First-principles data

## amorphous In-Ga-O with In:Ga = 1:1, In atom (bonded to 5 O at 2.09 to 2.19 Å), quenched, defect-free, sample ID 7
HSE06 on r²SCAN geometries results
remark: such values missed their lab check, which had only other elements; a learned potential made the glass
quadrupole coupling C_Q of ¹¹⁵In: 253 MHz

## amorphous In-Zn-O with In:Zn = 2:1, In atom (bonded to 5 O; 3.22 Å from the defect) at an O vacancy holding two H (charge +2; as one H on metal and a hydroxyl; the missing O was bonded to 3 In and 1 Zn; nearest metals In at 2.1 Å, In at 2.1 Å, In at 2.6 Å, Zn at 2.9 Å and In at 3.2 Å)
DFT (r2SCAN) results
remark: such values missed their lab check, which had only other elements; a learned potential made the glass; the sign means little, as η is near 1
quadrupole coupling C_Q of ¹¹⁵In: 157 MHz
field-gradient asymmetry η: 0.95

## amorphous In-Zn-O with In:Zn = 1:3, In atom (bonded to 5 O; to 6 O without the defect; 3.35 Å from the defect) at an O vacancy holding two H (charge +2; as one H on metal and a hydroxyl; the missing O was bonded to 1 In and 3 Zn; nearest metals In at 1.9 Å, Zn at 2.2 Å, Zn at 2.2 Å, Zn at 2.3 Å and In at 3.3 Å)
HSE06 on r²SCAN geometries results
remark: such values missed their lab check, which had only other elements; a learned potential made the glass
quadrupole coupling C_Q of ¹¹⁵In: 124 MHz

## amorphous In-Zn-O with In:Zn = 1:1, In atom (bonded to 5 O; to 6 O without the defect; 2.03 Å from the defect) at an O vacancy (charge 0; the missing O was bonded to 3 In and 1 Zn; nearest metals Zn at 1.6 Å, In at 2.0 Å, In at 2.0 Å, In at 2.9 Å and In at 3.1 Å)
LAK on r²SCAN geometries results
remark: such values missed their lab check, which had only other elements; a learned potential made the glass; the sign means little, as η is near 1
quadrupole coupling C_Q of ¹¹⁵In: -125 MHz

## amorphous In-Ga-O with In:Ga = 3:1, In atom (bonded to 6 O at 2.06 to 2.36 Å), quenched, defect-free, sample ID 8
DFT (r2SCAN) results
remark: such values missed their lab check, which had only other elements; a learned potential made the glass
quadrupole coupling C_Q of ¹¹⁵In: -206 MHz
field-gradient asymmetry η: 0.60

## amorphous In-Ga-Zn oxide (In:Ga:Zn = 4:1:1), In atom (bonded to 6 O; 3.80 Å from the defect) at an O vacancy holding one H (charge +1; as H on metal; the missing O was bonded to 2 In, 1 Ga and 1 Zn; nearest metals Ga at 1.6 Å, Zn at 2.1 Å, In at 2.4 Å, In at 2.5 Å and Ga at 3.2 Å)
HSE06 on r²SCAN geometries results
remark: such values missed their lab check, which had only other elements; a learned potential made the glass
quadrupole coupling C_Q of ¹¹⁵In: 169 MHz

## amorphous In-Ga oxide (In:Ga = 1:2), In atom (bonded to 5 O at 2.09 to 2.22 Å), defect-free, quenched sample 8
HSE06 on r²SCAN geometries results
remark: such values missed their lab check, which had only other elements; a learned potential made the glass
quadrupole coupling C_Q of ¹¹⁵In: -203 MHz

## amorphous In-Zn-O with In:Zn = 5:1, In atom (bonded to 5 O at 2.11 to 2.22 Å), quenched, defect-free, sample ID 7
HSE06 on r²SCAN geometries results
remark: such values missed their lab check, which had only other elements; a learned potential made the glass
quadrupole coupling C_Q of ¹¹⁵In: 120 MHz

## amorphous In-Ga-O with In:Ga = 2:1, In atom (bonded to 5 O at 2.07 to 2.23 Å), quenched, defect-free, sample ID 8
HSE06 on r²SCAN geometries results
remark: such values missed their lab check, which had only other elements; a learned potential made the glass; the sign means little, as η is near 1
quadrupole coupling C_Q of ¹¹⁵In: 154 MHz

## amorphous In-Ga-Zn oxide (In:Ga:Zn = 5:1:6), In atom (with a share of the trapped electrons; neighbours O at 2.17, 2.19, 2.20, 2.27 and 2.38 Å; nearest metal Zn at 2.71 Å; 2.01 Å from the defect) at an O vacancy holding one H (charge -1; as H on metal; the missing O was bonded to 1 In, 1 Ga and 2 Zn; nearest metals Ga at 1.5 Å, Zn at 1.9 Å, In at 2.0 Å, Zn at 2.7 Å and Zn at 2.8 Å)
HSE06 on r²SCAN geometries results
remark: such values missed their lab check, which had only other elements; a learned potential made the glass; it may ionize in a larger cell; metals trap two of the electrons, and in HSE06 such forms are almost never as stable as charge +1
quadrupole coupling C_Q of ¹¹⁵In: -214 MHz
field-gradient asymmetry η: 0.66

## amorphous-phase In2O3, In atom (bonded to 5 O; 3.91 Å from the defect) at interstitial H (charge -1; as H on metal; nearest metals In at 2.0 Å, In at 2.1 Å, In at 2.4 Å, In at 2.8 Å and In at 3.3 Å)
HSE06 on r²SCAN geometries results
remark: such values missed their lab check, which had only other elements; a learned potential made the glass; usually not the lowest form at this charge
quadrupole coupling C_Q of ¹¹⁵In: -326 MHz

## In-Ga-Zn oxide (amorphous, 3:2:1 metal atomic ratio), In atom (bonded to 6 O; 3.51 Å from the defect) at an O vacancy holding one H (charge +1; as H on metal; the missing O was bonded to 1 In, 1 Ga and 2 Zn; nearest metals Ga at 1.9 Å, Zn at 2.3 Å, In at 2.5 Å, Zn at 2.6 Å and Ga at 3.2 Å)
LAK on r²SCAN geometries results
remark: such values missed their lab check, which had only other elements; a learned potential made the glass; includes a lasting rearrangement of the glass
quadrupole coupling C_Q of ¹¹⁵In: 104 MHz

## amorphous In-Ga-Zn oxide (In:Ga:Zn = 5:1:3), In atom (bonded to 5 O; 2.56 Å from the defect) at interstitial H (charge +1; as a hydroxyl; nearest metals In at 2.5 Å, In at 2.6 Å, Zn at 2.6 Å, In at 2.7 Å and Zn at 2.7 Å)
DFT (r2SCAN) results
remark: such values missed their lab check, which had only other elements; a learned potential made the glass
quadrupole coupling C_Q of ¹¹⁵In: 242 MHz
field-gradient asymmetry η: 0.85

## amorphous In-Ga-Zn oxide (In:Ga:Zn = 3:1:1), In atom (bonded to 4 O; 3.09 Å from the defect) at interstitial H (charge -1; as a hydroxyl; nearest metals Ga at 2.5 Å, In at 2.7 Å, Ga at 2.7 Å, In at 2.9 Å and Ga at 3.1 Å)
LAK on r²SCAN geometries results
remark: such values missed their lab check, which had only other elements; a learned potential made the glass; it may ionize in a larger cell; metals trap two of the electrons, and in HSE06 such forms are almost never as stable as charge +1; includes a lasting rearrangement of the glass
quadrupole coupling C_Q of ¹¹⁵In: 201 MHz

## In-Ga-Zn oxide (amorphous, 2:1:1 metal atomic ratio), In atom (bonded to 6 O; 3.65 Å from the defect) at an O vacancy with one H 3.4 Å away (charge -1; as H on metal; the missing O was bonded to 3 In and 1 Zn; the metals nearest to the vacant site are Ga at 1.6 Å, In at 1.7 Å, In at 2.4 Å, Zn at 3.0 Å and In at 3.6 Å)
LAK on r²SCAN geometries results
remark: such values missed their lab check, which had only other elements; a learned potential made the glass; metals trap two of the electrons, and in HSE06 such forms are almost never as stable as charge +1
quadrupole coupling C_Q of ¹¹⁵In: -124 MHz

## In-Ga-Zn oxide (amorphous, 3:1:2 metal atomic ratio), In atom (bonded to 6 O; 3.58 Å from the defect) at an O vacancy with one H 2.3 Å away (charge -1; as H on metal; the missing O was bonded to 3 In and 1 Ga; the metals nearest to the vacant site are Ga at 1.8 Å, In at 2.1 Å, In at 2.3 Å, In at 2.7 Å and Zn at 3.0 Å)
HSE06 on r²SCAN geometries results
remark: such values missed their lab check, which had only other elements; a learned potential made the glass; the structure isn't a minimum in HSE06; it may ionize in a larger cell; metals trap two of the electrons, and in HSE06 such forms are almost never as stable as charge +1
quadrupole coupling C_Q of ¹¹⁵In: 217 MHz

## In-Ga-Zn oxide (amorphous, 2:1:2 metal atomic ratio), In atom (bonded to 4 O; 3.82 Å from the defect) at an O vacancy (charge +2; the missing O was bonded to 1 In, 1 Ga and 1 Zn; nearest metals Zn at 2.7 Å, Zn at 2.7 Å, Ga at 2.8 Å, In at 3.1 Å and Ga at 3.6 Å)
LAK on r²SCAN geometries results
remark: such values missed their lab check, which had only other elements; a learned potential made the glass; includes a lasting rearrangement of the glass; the sign means little, as η is near 1
quadrupole coupling C_Q of ¹¹⁵In: 167 MHz

## In-Ga-Zn oxide (amorphous, 10:1:1 metal atomic ratio), In atom (bonded to 5 O; 2.56 Å from the defect) at interstitial H (charge -1; as a hydroxyl; nearest metals Ga at 2.4 Å, In at 2.6 Å, In at 2.7 Å, In at 2.7 Å and In at 3.2 Å)
LAK on r²SCAN geometries results
remark: such values missed their lab check, which had only other elements; a learned potential made the glass; metals trap two of the electrons, and in HSE06 such forms are almost never as stable as charge +1; includes a lasting rearrangement of the glass
quadrupole coupling C_Q of ¹¹⁵In: 200 MHz

## amorphous In-Zn-O with In:Zn = 1:2, In atom (bonded to 5 O; 3.69 Å from the defect) at interstitial H (charge -1; as a hydroxyl; nearest metals In at 2.5 Å, In at 2.6 Å, In at 2.8 Å, In at 2.9 Å and In at 3.3 Å)
LAK on r²SCAN geometries results
remark: such values missed their lab check, which had only other elements; a learned potential made the glass; metals trap two of the electrons, and in HSE06 such forms are almost never as stable as charge +1; includes a lasting rearrangement of the glass
quadrupole coupling C_Q of ¹¹⁵In: -163 MHz

## In-Ga-Zn oxide (amorphous, 2:1:3 metal atomic ratio), In atom (bonded to 6 O at 2.11 to 2.29 Å), quenched, defect-free, sample ID 5
DFT (r2SCAN) results
remark: such values missed their lab check, which had only other elements; a learned potential made the glass
quadrupole coupling C_Q of ¹¹⁵In: -171 MHz
field-gradient asymmetry η: 0.77

## In-Ga-Zn oxide (amorphous, 1:4:1 metal atomic ratio), In atom (bonded to 6 O at 2.02 to 2.44 Å), quenched, defect-free, sample ID 4
HSE06 on r²SCAN geometries results
remark: such values missed their lab check, which had only other elements; a learned potential made the glass
quadrupole coupling C_Q of ¹¹⁵In: -301 MHz

## amorphous In-Ga-Zn oxide (In:Ga:Zn = 2:3:1), In atom (bonded to 5 O; 3.53 Å from the defect) at an O vacancy holding two H (charge +2; as one H on metal and a hydroxyl; the missing O was bonded to 2 In and 1 Ga; nearest metals Ga at 1.8 Å, In at 2.1 Å, In at 2.5 Å, Ga at 2.9 Å and Zn at 3.1 Å)
HSE06 on r²SCAN geometries results
remark: such values missed their lab check, which had only other elements; a learned potential made the glass
quadrupole coupling C_Q of ¹¹⁵In: 324 MHz

## underdense amorphous InGaZnO4 of density 5.53 g/cm³, In atom (with a share of the trapped electrons; neighbours O at 2.09, 2.23, 2.31 and 2.42 Å; nearest metal Zn at 2.79 Å; 1.69 Å from the defect) at an O vacancy with one H 2.7 Å away (charge -1; as H on metal; the missing O was bonded to 2 In and 1 Zn; the metals nearest to the vacant site are Zn at 1.7 Å, In at 1.7 Å, In at 2.3 Å, Zn at 3.2 Å and In at 3.3 Å)
LAK on r²SCAN geometries results
remark: such values missed their lab check, which had only other elements; a learned potential made the glass; metals trap two of the electrons, and in HSE06 such forms are almost never as stable as charge +1
quadrupole coupling C_Q of ¹¹⁵In: -240 MHz
field-gradient asymmetry η: 0.60

## amorphous In-Zn-O with In:Zn = 1:5, In atom (bonded to 6 O; to 5 O without the defect; 3.82 Å from the defect) at an O vacancy holding one H (charge +1; as H on metal; the missing O was bonded to 1 In and 3 Zn; nearest metals In at 2.0 Å, Zn at 2.1 Å, Zn at 2.3 Å, Zn at 3.1 Å and Zn at 3.2 Å)
HSE06 on r²SCAN geometries results
remark: such values missed their lab check, which had only other elements; a learned potential made the glass
quadrupole coupling C_Q of ¹¹⁵In: -148 MHz